[r²SCAN+U] BaMo2O3(PO4)(P2O7) in Cc: depth of the other spin channel's band edge below the valence band maximum = 1.27 eV, energy separation between the spin-up and spin-down conduction band minima = 0.10 eV
[r²SCAN+U] NaCd₂PuO₆ in R3, No. 146: depth of the other spin channel's band edge below the valence band maximum = 0.05 eV, energy separation between the spin-up and spin-down conduction band minima = 0.26 eV
[r²SCAN+rVV10] C₁₆H₂₈CuN₄O₁₄ in P-1, No. 2: depth of the other spin channel's band edge below the valence band maximum = 0.22 eV, energy separation between the spin-up and spin-down conduction band minima = 0.96 eV
[r²SCAN+rVV10] Ba10Bi3Sb3 in P-62m: depth of the other spin channel's band edge below the valence band maximum = 0.10 eV, energy separation between the spin-up and spin-down conduction band minima = 0.19 eV
[r²SCAN+U] Sr₂CrMoO₆ in P2₁/c, No. 14: depth of the other spin channel's band edge below the valence band maximum = 0.57 eV, energy separation between the spin-up and spin-down conduction band minima = 1.18 eV
[r²SCAN+U] MnMoF₆ in R-3, No. 148: depth of the other spin channel's band edge below the valence band maximum = 0.03 eV, energy separation between the spin-up and spin-down conduction band minima = 1.13 eV
[r²SCAN] CaEu₂V₂O₈ in R-3m, No. 166: depth of the other spin channel's band edge below the valence band maximum = 3.67 eV, energy separation between the spin-up and spin-down conduction band minima = 0.28 eV
[r²SCAN+rVV10] C₁₂H₃₆Cl₂P₄W in I-42m, No. 121: depth of the other spin channel's band edge below the valence band maximum = 0.12 eV, energy separation between the spin-up and spin-down conduction band minima = 1.32 eV
[r²SCAN] CoCr₂SeS₃ in Imm2, No. 44: depth of the other spin channel's band edge below the valence band maximum = 0.03 eV, energy separation between the spin-up and spin-down conduction band minima = 0.46 eV
[r²SCAN] K₂EuIO₆ in Fm-3m, No. 225: depth of the other spin channel's band edge below the valence band maximum = 0.13 eV, energy separation between the spin-up and spin-down conduction band minima = 2.96 eV
[r²SCAN] Bi6MgNb3O18 in P1: depth of the other spin channel's band edge below the valence band maximum = 0.00 eV, energy separation between the spin-up and spin-down conduction band minima = 2.31 eV
[r²SCAN+U+rVV10] TlCoMnCl₆ in P1, No. 1: depth of the other spin channel's band edge below the valence band maximum = 0.01 eV, energy separation between the spin-up and spin-down conduction band minima = 2.82 eV
[r²SCAN+rVV10] C₁₀H₁₀Br₂Cl₄CuN₂ in P-1, No. 2: depth of the other spin channel's band edge below the valence band maximum = 0.23 eV, energy separation between the spin-up and spin-down conduction band minima = 1.37 eV
[r²SCAN+U] LaBi₃Mn₄O₁₂ in Pm, No. 6: depth of the other spin channel's band edge below the valence band maximum = 0.84 eV, energy separation between the spin-up and spin-down conduction band minima = 2.07 eV
[r²SCAN+rVV10] Cs₃PaPu₃Se₈ in R-3m, No. 166: depth of the other spin channel's band edge below the valence band maximum = 1.87 eV, energy separation between the spin-up and spin-down conduction band minima = 0.78 eV
[r²SCAN+U+rVV10] VO(H₂PO₂)₂·H₂O in C2/c, No. 15: depth of the other spin channel's band edge below the valence band maximum = 1.54 eV, energy separation between the spin-up and spin-down conduction band minima = 0.75 eV